DFT results

the aqueous cleavage of the Si-Ge bond of SiH2(GeH3)-GeH3 (a cluster model of SiGe) by HF (1 further explicit water, etchant at 1 mol/L, associative path) was studied in ωB97M-V/SMD//B3LYP-D4 (remark: this method missed its lab check; ωB97M-V's barriers for Ge and SiGe are far above those from measured etch rates), where its Δ‡G at 25 °C (greatest increase from the reactants or any preceding local minimum) equals 133.9 kJ/mol, its log10 of the reaction rate per bond in 1/s from the Eyring equation at 25 °C with 1 M etchant equals -10.7 and its log10 of the dilute-limit bimolecular TST rate constant per bond in M⁻¹ s⁻¹ at 25 °C equals -10.7.
aqueous H₂PO₄⁻ cleavage of the Si-O bond of Si(OH)₂-O in a Si(OH)₂O(SiH₂O)₃ ring cluster for SiO₂ (with 3 extra explicit water molecules and 1 M etchant, via an associative route) was studied in PBE0-D3(BJ)/SMD//B3LYP-D4 (remark: this method missed its lab check), where its Δ‡G at 25 °C (greatest increase from the reactants or any preceding local minimum) equals 68.7 kJ/mol and its log10 of the reaction rate per bond in 1/s from the Eyring equation at 25 °C with 1 M etchant equals 0.8.
Within r²SCAN-D4/SMD//B3LYP-D4, the aqueous cleavage of the Si-O bond of Si(OH)3-OB(OH)3⁻ (a cluster model of borosilicate glass) by OH⁻ with N(CH3)4⁺ (3 further explicit waters, etchant at 1 mol/L, its parts already together, associative path) (remark: this method missed its lab check) is found to have a Δ‡G at 25 °C (greatest increase from the reactants or any preceding local minimum) of 68.7 kJ/mol and a log10 of the Eyring rate constant per bond (s⁻¹) at 25 °C and 1 M preassociated etchant of 0.8.
the reaction in water in which H₂O₂, acting with HCl, oxidizes the Ge–Si bond of GeH(OH)₂-SiH₃ (a molecular model of SiGe) (extra explicit H2O: 3, etchant: 1 M and preassociated, oxidation: multistep) was studied in ωB97M-V/C-PCM//B3LYP-D4 (remark: this method missed its lab check; ωB97M-V's barriers for Ge and SiGe are far above those from measured etch rates), where its Δ‡G at 25 °C (greatest increase from the reactants or any preceding local minimum) equals 56.0 kJ/mol and its log10 of the Eyring rate constant per bond (s⁻¹) at 25 °C and 1 M preassociated etchant equals 3.0.
the aqueous cleavage of the Si-N bond of Si(NH2)(OH)2-NH2 (a cluster model of silicon nitride) by HF with HCl (3 further explicit waters, etchant at 1 mol/L, its parts already together, a second alternative to the lowest path found, associative path) was studied in LC-ωPBE-D3(BJ)/SMD//B3LYP-D4 (remark: this method missed its lab check; ωB97M-V's Si-N barriers are far below those from measured etch rates), where its Δ‡G at 25 °C (greatest increase from the reactants or any preceding local minimum) equals 50.1 kJ/mol.
Within PBE0-D3(BJ)/SMD//B3LYP-D4, OH⁻-induced Ge–O bond breaking in the oxidized-SiGe model compound Ge(OH)₃-OSiH₃ in water (1 extra explicit H2O, 1 M etchant, associative mechanism) (remark: this method missed its lab check; with so few waters the barrier may be far off) is found to have a Δ‡G at 25 °C (greatest increase from the reactants or any preceding local minimum) of 32.4 kJ/mol and a log10 of the reaction rate per bond in 1/s from the Eyring equation at 25 °C with 1 M etchant of 7.1.
Within ωB97M-V/SMD//B3LYP-D4, the aqueous cleavage of the Si-Si bond of SiF₂-Si on an edge of a ten-atom silicon cage capped with H, as on a (100) face (a cluster model of silicon), by water (helped by H₃PO₄) (with 3 extra explicit water molecules and 1 M etchant, via an associative route) (remark: this method missed its lab check) is found to have a Δ‡G at 25 °C (greatest increase from the reactants or any preceding local minimum) of 78.7 kJ/mol, a log10 of the reaction rate per bond in 1/s from the Eyring equation at 25 °C with 1 M etchant of -1.0 and a log10 of the dilute-limit bimolecular TST rate constant per bond in M⁻¹ s⁻¹ at 25 °C of -1.0.
the Si–C bond-breaking reaction of Si(OH)F₂-CH₂SiH₃ (a cluster modeling SiC or SiCO) with NH₂O⁻ in water (with 3 extra explicit water molecules and 1 M etchant, via an associative route) was studied in ωB97M-V/C-PCM//B3LYP-D4 (remark: this method missed its lab check), where its Gibbs free energy barrier at 25 °C (largest rise from the reactants or any preceding minimum, including off-path minima) equals 123.2 kJ/mol and its log10 of the reaction rate per bond in 1/s from the Eyring equation at 25 °C with 1 M etchant equals -8.8.